DFT results

## K4BePAs (space group R3m), V_As× defect, 28 atoms/cell
PBE+D3 results
remark: doubtful: a missing or small moment may come from starting with too little spin, or none
total spin magnetic moment of the cell: 0.000 μB
max. atomic spin moment ms: 0.000 μB